## surface step CHC* + O* → C2* + OH* on the (10-15) face of ruthenium
optB88-vdW//rev-vdW-DF2 results
remark: not checked against measurements
reaction energy for separately adsorbed reactants and products: 0.41 eV

## CH3CH2OH* → CH3CHOH* + H* on Mo(110) precovered with 5.3 Br/nm², periodic surface cell of 1.12 square nanometres
RPBE//rev-vdW-DF2 results
remark: not checked against measurements; the layer rearranges into a higher form than its reference, and a lower one may exist
reaction energy for separately adsorbed reactants and products: 0.57 eV